Calculated properties

With MACE-MPA-0 (machine-learned potential), we obtain for a neutral V_C center in hexagonal Ti4SnC2Se (P-6m2, hexagonal) (supercell size: 32 atoms, reference: pure elements) a defect formation enthalpy ΔH_f of 2.8 eV.